With HSE06, we obtain for HfPt₂Cu(100) (I4/mmm) (5.9 Å film) a calculated electronic band gap of 0.00 eV.